Simulation summary

| compound | space group | system | theory | remark | result |
|---|---|---|---|---|---|
| 2H-WSe2 | P63/mmc | K on W's site | r²SCAN+rVV10 | the spin is unsure | number of unpaired electrons (q = 0) 1; on-site magnetic moment of K in the 0 charge state, integrated over the PAW sphere 0.01 Bohr magnetons |
| YAG (yttrium aluminium garnet) | Ia-3d | Ni_Al center, site 16a, first coordination shell 6 × O, average site–O distance 1.92 Å | DFT (r2SCAN) | - | number of unpaired electrons (q = +1) 0.0; number of unpaired electrons (q = 0) 1; number of unpaired electrons (q = -1) 2; on-site magnetic moment of Ni in the 0 charge state, integrated over the PAW sphere 0.87 Bohr magnetons; on-site magnetic moment of Ni in the -1 charge state, integrated over the PAW sphere 1.67 Bohr magnetons |
| zinc-blende indium monoarsenide | - | Rh_In center | r²SCAN+rVV10 | the spin is unsure; a lower state may be missing | number of unpaired electrons (q = +1) 1; on-site magnetic moment of Rh in the +1 charge state, integrated over the PAW sphere 0.42 Bohr magnetons |
| ZnInGaO4 | R3m | Pb on Ga's site | DFT (r2SCAN) | - | number of unpaired electrons (q = +1) 0.0; number of unpaired electrons (q = 0) 1 |
| 2H-MoS2 | P63/mmc | F on S's site | r²SCAN+rVV10 | - | number of unpaired electrons (q = +1) 0.0; number of unpaired electrons (q = 0) 1; number of unpaired electrons (q = -1) 0.0; on-site magnetic moment of F in the 0 charge state, integrated over the PAW sphere 0.05 Bohr magnetons |
| cubic magnesium monoxide | Fm-3m | C_Mg center | DFT (r2SCAN) | the spin is unsure | number of unpaired electrons (q = +2) 0.0; number of unpaired electrons (q = +1) 1; number of unpaired electrons (q = 0) 0.0; number of unpaired electrons (q = -2) 2; on-site magnetic moment of C in the +1 charge state, integrated over the PAW sphere 0.47 Bohr magnetons; on-site magnetic moment of C in the -2 charge state, integrated over the PAW sphere 0.79 Bohr magnetons |
| α-germanium(II) telluride | R3m | Rh_Ge center | r²SCAN+rVV10 | the spin is unsure; a lower state may be missing | number of unpaired electrons (q = 0) 1; number of unpaired electrons (q = -1) 0.0 |
| rutile MgF2 | P42/mnm | interstitial C | DFT (r2SCAN) | the spin is unsure; a lower state may be missing; the guest may have taken a host atom's site | number of unpaired electrons (q = -3) 1; on-site magnetic moment of C in the -3 charge state, integrated over the PAW sphere 0.38 Bohr magnetons |
| beta-Si3N4 | P63/m | interstitial Au | DFT (r2SCAN) | the spin is unsure; a lower state may be missing | number of unpaired electrons (q = +1) 0.0; number of unpaired electrons (q = 0) 1; number of unpaired electrons (q = -1) 0.0; on-site magnetic moment of Au in the 0 charge state, integrated over the PAW sphere 0.34 Bohr magnetons |
| zinc-blende boron nitride | - | P_i center | DFT (r2SCAN) | the spin is unsure; a lower state may be missing; the guest may have taken a host atom's site | number of unpaired electrons (q = +3) 0.0; number of unpaired electrons (q = +1) 0.0 |
| cubic strontium titanium trioxide | - | Ni_Sr center | DFT (r2SCAN) | - | number of unpaired electrons (q = +2) 0.0; number of unpaired electrons (q = +1) 1; number of unpaired electrons (q = -1) 1; on-site magnetic moment of Ni in the +1 charge state, integrated over the PAW sphere 0.88 Bohr magnetons; on-site magnetic moment of Ni in the -1 charge state, integrated over the PAW sphere 0.90 Bohr magnetons |
| rhombohedral YOF | R-3m | Si on F's site | DFT (r2SCAN) | - | number of unpaired electrons (q = -3) 0.0; number of unpaired electrons (q = -4) 1 |
| cubic carbon | Fd-3m | Hf_C center | DFT (r2SCAN) | - | number of unpaired electrons (q = +1) 1; number of unpaired electrons (q = 0) 0.0; number of unpaired electrons (q = -1) 1; on-site magnetic moment of Hf in the +1 charge state, integrated over the PAW sphere 0.28 Bohr magnetons; on-site magnetic moment of Hf in the -1 charge state, integrated over the PAW sphere 0.46 Bohr magnetons |
| zinc-blende ZnSe | F-43m | Ta_Zn center | DFT (r2SCAN) | the spin is unsure | number of unpaired electrons (q = +3) 0.0; number of unpaired electrons (q = +2) 1; number of unpaired electrons (q = +1) 2; on-site magnetic moment of Ta in the +2 charge state, integrated over the PAW sphere 0.68 Bohr magnetons; on-site magnetic moment of Ta in the +1 charge state, integrated over the PAW sphere 1.31 Bohr magnetons |
| In4AsP3 | P-43m | Ge on P's site, an ordered alloy | r²SCAN+rVV10 | - | number of unpaired electrons (q = 0) 1; number of unpaired electrons (q = -1) 0.0; on-site magnetic moment of Ge in the 0 charge state, integrated over the PAW sphere 0.18 Bohr magnetons |
| wurtzite aluminium nitride | - | Pd_i center | DFT (r2SCAN) | the spin is unsure; a lower state may be missing | number of unpaired electrons (q = +4) 0.0; number of unpaired electrons (q = +3) 1; number of unpaired electrons (q = +2) 2; number of unpaired electrons (q = +1) 1; number of unpaired electrons (q = 0) 0.0; number of unpaired electrons (q = -2) 0.0 |
| paratellurite (tellurium(IV) oxide) | - | Cr_Te center | DFT (r2SCAN) | - | number of unpaired electrons (q = +2) 0.0; number of unpaired electrons (q = +1) 1; number of unpaired electrons (q = 0) 2; number of unpaired electrons (q = -1) 3; number of unpaired electrons (q = -2) 4; on-site magnetic moment of Cr in the +1 charge state, integrated over the PAW sphere 0.93 Bohr magnetons |
| tetragonal perovskite barium metatitanate | - | Cu_i center | DFT (r2SCAN) | the perfect host is probably unstable at 0 K; the spin is unsure; a lower state may be missing | number of unpaired electrons (q = +3) 0.0; number of unpaired electrons (q = +2) 1; number of unpaired electrons (q = +1) 0.0; on-site magnetic moment of Cu in the +2 charge state, integrated over the PAW sphere 0.53 Bohr magnetons |
| InAl7N8 | Cm | C on N's site, an ordered alloy, on the 2a site with 4 Al neighbours at a mean 1.92 Å | DFT (r2SCAN) | the spin is unsure | number of unpaired electrons (q = +4) 1; number of unpaired electrons (q = +3) 0.0; number of unpaired electrons (q = +1) 2; number of unpaired electrons (q = 0) 1; number of unpaired electrons (q = -1) 0.0 |
| YAl3N4 | Cm | Co on Al's site, an ordered alloy, on the 2a site with 4 N neighbours at a mean 1.96 Å | DFT (r2SCAN) | - | number of unpaired electrons (q = +2) 4; number of unpaired electrons (q = +1) 5; number of unpaired electrons (q = 0) 4; number of unpaired electrons (q = -1) 3; number of unpaired electrons (q = -2) 2; on-site magnetic moment of Co in the +2 charge state, integrated over the PAW sphere 2.44 Bohr magnetons |
| CuAu-ordered Ga0.5Al0.5As | - | Mn_Ga center, chemically ordered alloy | DFT (r2SCAN) | - | number of unpaired electrons (q = 0) 4; number of unpaired electrons (q = -1) 5; on-site magnetic moment of Mn in the 0 charge state, integrated over the PAW sphere 4.05 Bohr magnetons; on-site magnetic moment of Mn in the -1 charge state, integrated over the PAW sphere 4.24 Bohr magnetons |
| orthorhombic silicon carbodiimide nitride | Aea2 | As_i center | DFT (r2SCAN) | the spin is unsure; a lower state may be missing | number of unpaired electrons (q = +3) 0.0; number of unpaired electrons (q = +2) 1; number of unpaired electrons (q = +1) 0.0; number of unpaired electrons (q = 0) 1; number of unpaired electrons (q = -1) 0.0; number of unpaired electrons (q = -2) 1 |
| triclinic ordered GeSe0.75S0.25 | P-1 | As_S center, chemically ordered alloy | r²SCAN+rVV10 | - | number of unpaired electrons (q = 0) 1; number of unpaired electrons (q = -1) 0.0; on-site magnetic moment of As in the 0 charge state, integrated over the PAW sphere 0.09 Bohr magnetons |
| HfZrO4 | Cmmm | Ti on Zr's site | DFT (r2SCAN) | the spin is unsure | number of unpaired electrons (q = +2) 0.0; number of unpaired electrons (q = +1) 1; number of unpaired electrons (q = 0) 0.0; number of unpaired electrons (q = -1) 1; number of unpaired electrons (q = -2) 2; on-site magnetic moment of Ti in the -1 charge state, integrated over the PAW sphere 0.86 Bohr magnetons |
| γ-indium(II) selenide | R3m | W_i center | r²SCAN+rVV10 | the spin is unsure; a lower state may be missing | number of unpaired electrons (q = +3) 3; number of unpaired electrons (q = 0) 0.0; on-site magnetic moment of W in the +3 charge state, integrated over the PAW sphere 2.45 Bohr magnetons |
| rutile tin(IV) oxide | - | Ti_i center | DFT (r2SCAN) | the spin is unsure; a lower state may be missing | number of unpaired electrons (q = +4) 0.0; number of unpaired electrons (q = +3) 1; on-site magnetic moment of Ti in the +3 charge state, integrated over the PAW sphere 0.71 Bohr magnetons |
| α-quartz silicon(IV) oxide | P3_221 | N_O center | DFT (r2SCAN) | the spin is unsure | number of unpaired electrons (q = +1) 2; number of unpaired electrons (q = 0) 1; number of unpaired electrons (q = -1) 0.0; on-site magnetic moment of N in the +1 charge state, integrated over the PAW sphere 1.16 Bohr magnetons; on-site magnetic moment of N in the 0 charge state, integrated over the PAW sphere 0.57 Bohr magnetons |
| tetragonal perovskite lead(II) titanate | - | Y_Ti center | DFT (r2SCAN) | - | number of unpaired electrons (q = 0) 1; number of unpaired electrons (q = -1) 0.0 |
| alpha-aluminium trifluoride | R-3c | Cr_Al center | DFT (r2SCAN) | - | number of unpaired electrons (q = +2) 1; number of unpaired electrons (q = +1) 2; number of unpaired electrons (q = 0) 3; number of unpaired electrons (q = -1) 4; on-site magnetic moment of Cr in the +2 charge state, integrated over the PAW sphere 1.07 Bohr magnetons; on-site magnetic moment of Cr in the +1 charge state, integrated over the PAW sphere 1.83 Bohr magnetons |
| rutile titanium(IV) oxide | - | Mo_Ti center | DFT (r2SCAN) | the spin is unsure | number of unpaired electrons (q = +2) 0.0; number of unpaired electrons (q = +1) 1; number of unpaired electrons (q = 0) 2; number of unpaired electrons (q = -1) 3; on-site magnetic moment of Mo in the +1 charge state, integrated over the PAW sphere 0.81 Bohr magnetons; on-site magnetic moment of Mo in the 0 charge state, integrated over the PAW sphere 1.46 Bohr magnetons |
| zinc-blende aluminium arsenide | - | Si_As center | DFT (r2SCAN) | - | number of unpaired electrons (q = 0) 1; number of unpaired electrons (q = -1) 0.0 |
| α-molybdenum(IV) telluride | - | As_Te center | r²SCAN+rVV10 | - | number of unpaired electrons (q = 0) 1; number of unpaired electrons (q = -1) 0.0; on-site magnetic moment of As in the 0 charge state, integrated over the PAW sphere 0.08 Bohr magnetons |